Simulation summary

Crystal; Symmetry; Case; Functional; Remark; Result
AlRu; Pm-3m, No. 221; freestanding 3.13 nm (100) film, 21 atomic planes, both outermost planes Al, [010] transport at 300 K; r²SCAN; not checked against measurements; "G_ball/W 44.0 G₀/nm; conductance per unit cross-section in the ballistic limit 1.09 ×10¹⁵ S/m²; ballistic conductance per area normalized to the bulk value 0.860; σ/σ_bulk (same constant τ) 0.827"
Mo; Im-3m, No. 229; freestanding 1.12 nm (110) film, 5-monolayer film, J ∥ [001], 300 K; PBEsol on rescaled r²SCAN geometries; not checked against measurements; "ballistic conductance per unit width for a Fermi level shift of -0.2 eV 20.1 G₀/nm; ballistic conductance per unit width for a Fermi level shift of -0.1 eV 19.9 G₀/nm; ballistic conductance per unit width for a Fermi level shift of +0.1 eV 23.1 G₀/nm; ballistic conductance per unit width for a Fermi level shift of +0.2 eV 25.7 G₀/nm"
Pd2Si; P-62m; free-standing 0.65 nm thick (11-20) film, 10 atomic layers, unlike faces with the top one Pd-terminated and cut 0.44 Å above the next Pd layer, 300 K, current along [0001]; PBEsol on rescaled r²SCAN geometries; not checked against measurements; "G_ball/W 4.63 G₀/nm; conductance per unit cross-section in the ballistic limit 0.557 ×10¹⁵ S/m²; ballistic conductance per area normalized to the bulk value 1.17; σ/σ_bulk (same constant τ) 0.865"
Ru; P63/mmc, No. 194; freestanding 0.68 nm (11-20) film, 5-monolayer film, J ∥ [0001], 300 K; PBEsol + non-self-consistent spin-orbit coupling on rescaled r²SCAN geometries; "not checked against measurements; functionals differ widely on its moments"; "G_ball/W 10.8 G₀/nm; conductance per unit cross-section in the ballistic limit 1.24 ×10¹⁵ S/m²; ballistic conductance per area normalized to the bulk value 0.747; σ/σ_bulk (same constant τ) 0.323"
TiN; Fm-3m, No. 225; freestanding 0.64 nm (100) film, slab of 3 atomic layers, ordered N adlayer (5.6 atoms/nm²) on the top surface, 300 K, transport along [001]; RPBE on rescaled r²SCAN geometries; not checked against measurements; "ballistic conductance per unit width for a Fermi level shift of -0.2 eV 5.62 G₀/nm; ballistic conductance per unit width for a Fermi level shift of -0.1 eV 6.59 G₀/nm; ballistic conductance per unit width for a Fermi level shift of +0.1 eV 6.80 G₀/nm; ballistic conductance per unit width for a Fermi level shift of +0.2 eV 7.65 G₀/nm"
AlPt; P213, No. 198; freestanding 2.93 nm (100) film, thickness: 24 atomic layers, termination on both faces: Al/Pt cut 0.92 Å above the next Al/Pt layer, temperature: 300 K, current direction: more conductive in-plane <100>; r²SCAN; not checked against measurements; "ballistic conductance per unit width for a Fermi level shift of -0.2 eV 10.5 G₀/nm; ballistic conductance per unit width for a Fermi level shift of -0.1 eV 7.69 G₀/nm; ballistic conductance per unit width for a Fermi level shift of +0.1 eV 7.14 G₀/nm; ballistic conductance per unit width for a Fermi level shift of +0.2 eV 7.75 G₀/nm"
ScAl3; Pm-3m, No. 221; freestanding 0.72 nm (110) film, 5 atomic layers, Al-terminated on both sides, ordered Cl adlayer of 4.2 atoms/nm² on the top surface, T = 300 K, transport along [1-10]; PBEsol on rescaled r²SCAN geometries; not checked against measurements; "G_ball/W 4.64 G₀/nm; conductance per unit cross-section in the ballistic limit 0.499 ×10¹⁵ S/m²; ballistic conductance per area normalized to the bulk value 0.867; σ/σ_bulk (same constant τ) 0.574; ballistic conductance normalized to the clean-film value in the same crystallographic direction 0.757"
Cu; Fm-3m, No. 225; freestanding 0.83 nm (111) film, 4-monolayer film, J ∥ [1-21], 300 K; r²SCAN; not checked against measurements; "G_ball/W 12.2 G₀/nm; conductance per unit cross-section in the ballistic limit 1.15 ×10¹⁵ S/m²; ballistic conductance per area normalized to the bulk value 1.02; σ/σ_bulk (same constant τ) 0.982"
MoP; P-6m2, No. 187; freestanding 1.75 nm (0001) film, 11 atomic layers, Mo-terminated on both sides, ordered N adlayer of 5.5 atoms/nm² on the top surface, T = 300 K, transport along [1-100]; PBEsol + non-self-consistent spin-orbit coupling on rescaled r²SCAN geometries; not checked against measurements; "G_ball/W 10.6 G₀/nm; conductance per unit cross-section in the ballistic limit 0.474 ×10¹⁵ S/m²; ballistic conductance per area normalized to the bulk value 0.765; σ/σ_bulk (same constant τ) 0.406; ballistic conductance normalized to the clean-film value in the same crystallographic direction 0.763"
NiSi; Pnma, No. 62; freestanding 0.83 nm (010) film, 5-monolayer film, J ∥ [100], 300 K; RPBE on rescaled r²SCAN geometries; not checked against measurements; "G_ball/W 5.38 G₀/nm; conductance per unit cross-section in the ballistic limit 0.492 ×10¹⁵ S/m²; ballistic conductance per area normalized to the bulk value 0.772; σ/σ_bulk (same constant τ) 0.463"
AlIr; Pm-3m, No. 221; freestanding 1.06 nm (110) film, slab of 5 atomic layers, ordered Cl adlayer (7.9 atoms/nm²) on the top surface, 300 K, transport along [001]; RPBE on rescaled r²SCAN geometries; "not checked against measurements; the adsorbed atoms are so close that they probably repel and overlap"; "ballistic conductance per unit width for a Fermi level shift of -0.2 eV 10.1 G₀/nm; ballistic conductance per unit width for a Fermi level shift of -0.1 eV 9.46 G₀/nm; ballistic conductance per unit width for a Fermi level shift of +0.1 eV 8.66 G₀/nm; ballistic conductance per unit width for a Fermi level shift of +0.2 eV 7.52 G₀/nm"
Rh; Fm-3m, No. 225; freestanding 1.32 nm (111) film, 6-monolayer film, J ∥ [1-21], 300 K; r²SCAN; "not checked against measurements; magnetic here, unlike the bulk, perhaps spuriously; functionals differ widely on its moments"; "ballistic conductance per unit width for a Fermi level shift of -0.2 eV 32.8 G₀/nm; ballistic conductance per unit width for a Fermi level shift of -0.1 eV 31.9 G₀/nm; ballistic conductance per unit width for a Fermi level shift of +0.1 eV 30.0 G₀/nm; ballistic conductance per unit width for a Fermi level shift of +0.2 eV 30.5 G₀/nm"
Nb; Im-3m, No. 229; freestanding 2.99 nm (100) film, 18-monolayer film, J ∥ [011], 300 K; PBEsol on rescaled r²SCAN geometries; not checked against measurements; "G_ball/W 51.6 G₀/nm; conductance per unit cross-section in the ballistic limit 1.35 ×10¹⁵ S/m²; ballistic conductance per area normalized to the bulk value 0.707; σ/σ_bulk (same constant τ) 0.601"
Pt; Fm-3m, No. 225; freestanding 0.39 nm (100) film, 2-monolayer film, J ∥ [001], 300 K; r²SCAN on rescaled PBEsol geometries; not checked against measurements; "G_ball/W 8.50 G₀/nm; conductance per unit cross-section in the ballistic limit 1.67 ×10¹⁵ S/m²; ballistic conductance per area normalized to the bulk value 0.808; σ/σ_bulk (same constant τ) 0.617"
Au; Fm-3m, No. 225; freestanding 0.41 nm (100) film, 2-monolayer film, J ∥ [011], 300 K; PBEsol on rescaled r²SCAN geometries; not checked against measurements; "G_ball/W 5.36 G₀/nm; conductance per unit cross-section in the ballistic limit 1.02 ×10¹⁵ S/m²; ballistic conductance per area normalized to the bulk value 1.11; σ/σ_bulk (same constant τ) 1.14"
Ir; Fm-3m, No. 225; freestanding 1.16 nm (100) film, 6-monolayer film, J ∥ [001], 300 K; r²SCAN; not checked against measurements; "G_ball/W 25.8 G₀/nm; conductance per unit cross-section in the ballistic limit 1.73 ×10¹⁵ S/m²; ballistic conductance per area normalized to the bulk value 0.857; σ/σ_bulk (same constant τ) 0.688"
AlNi; Pm-3m, No. 221; freestanding 1.21 nm (110) film, slab of 6 atomic layers, ordered Cl adlayer (8.6 atoms/nm²) on the top surface, 300 K, transport along [001]; RPBE on rescaled r²SCAN geometries; "not checked against measurements; the adsorbed atoms are so close that they probably repel and overlap"; "G_ball/W 14.0 G₀/nm; conductance per unit cross-section in the ballistic limit 0.875 ×10¹⁵ S/m²; ballistic conductance per area normalized to the bulk value 0.906; σ/σ_bulk (same constant τ) 0.683; ballistic conductance normalized to the clean-film value in the same crystallographic direction 0.899"
TiSi2; Fddd, No. 70; freestanding 1.7 nm (001) film, short axis a, long axis c, 8 layers of atoms, ordered F adsorption on the top surface only, areal density 5.1 at./nm², temperature 300 K, transport direction [100]; r²SCAN; not checked against measurements; "ballistic conductance per unit width for a Fermi level shift of -0.2 eV 11.7 G₀/nm; ballistic conductance per unit width for a Fermi level shift of -0.1 eV 10.7 G₀/nm; ballistic conductance per unit width for a Fermi level shift of +0.1 eV 9.90 G₀/nm; ballistic conductance per unit width for a Fermi level shift of +0.2 eV 10.6 G₀/nm"
CoSi; P213, No. 198; freestanding 0.88 nm (100) film, thickness: 16 atomic layers, termination on both faces: Co/Si cut 0.87 Å above the next Co/Si layer, temperature: 300 K, current direction: more conductive in-plane <100>; r²SCAN; "not checked against measurements; magnetic here, unlike the bulk, perhaps spuriously; functionals differ widely on its moments"; "ballistic conductance per unit width for a Fermi level shift of -0.2 eV 2.99 G₀/nm; ballistic conductance per unit width for a Fermi level shift of -0.1 eV 2.41 G₀/nm; ballistic conductance per unit width for a Fermi level shift of +0.1 eV 2.30 G₀/nm; ballistic conductance per unit width for a Fermi level shift of +0.2 eV 3.47 G₀/nm"
Ni2Si; Pnma, No. 62; freestanding 0.49 nm (100) film, 12 atomic planes, both surfaces truncated at the Ni plane 0.63 Å above the next Ni plane, current in the [001] direction at 300 K; r²SCAN; not checked against measurements; "G_ball/W 5.37 G₀/nm; conductance per unit cross-section in the ballistic limit 0.843 ×10¹⁵ S/m²; ballistic conductance per area normalized to the bulk value 1.40; σ/σ_bulk (same constant τ) 1.12"
RuSi; Pm-3m, No. 221; freestanding 0.41 nm (110) film, 2-monolayer film, J ∥ [1-10], 300 K; PBEsol on rescaled r²SCAN geometries; not checked against measurements; "G_ball/W 5.43 G₀/nm; conductance per unit cross-section in the ballistic limit 1.02 ×10¹⁵ S/m²; ballistic conductance per area normalized to the bulk value 2.26; σ/σ_bulk (same constant τ) 1.10"
CoSi2; Fm-3m, No. 225; freestanding 1.77 nm (100) film, 13 atomic planes, both outermost planes Si, [001] transport at 300 K; PBEsol on rescaled r²SCAN geometries; not checked against measurements; "G_ball/W 20.2 G₀/nm; conductance per unit cross-section in the ballistic limit 0.884 ×10¹⁵ S/m²; ballistic conductance per area normalized to the bulk value 1.10; σ/σ_bulk (same constant τ) 0.930"
Al2Cu; I4/mcm, No. 140; freestanding 0.8 nm (100) film, 8 atomic planes, both surfaces truncated at the Al plane 1.09 Å above the next Al plane, current in the [001] direction at 300 K; RPBE on rescaled r²SCAN geometries; not checked against measurements; "G_ball/W 8.36 G₀/nm; conductance per unit cross-section in the ballistic limit 0.794 ×10¹⁵ S/m²; ballistic conductance per area normalized to the bulk value 0.703; σ/σ_bulk (same constant τ) 0.743"
W; Im-3m; free-standing 0.22 nm thick (110) film, 1 atomic layer, 300 K, current along [001]; PBEsol on rescaled r²SCAN geometries; not checked against measurements; "G_ball/W 9.84 G₀/nm; conductance per unit cross-section in the ballistic limit 3.42 ×10¹⁵ S/m²; ballistic conductance per area normalized to the bulk value 3.45; σ/σ_bulk (same constant τ) 2.75"